Calculated properties

1. RhPtZnIn (Pmmm, No. 47): r2SCAN meta-GGA calculated band gap 0.00 eV
2. Pd5Te (C2/m): r2SCAN meta-GGA plasma frequency 4.45 eV, rms Fermi velocity 4.25 ×10⁵ m/s, resistivity times mean free path 12.0 ×10⁻¹⁶ Ω m², lowest plasma frequency 3.67 eV, highest plasma frequency 5.04 eV, resistivity times mean free path along best axis 10.7 ×10⁻¹⁶ Ω m²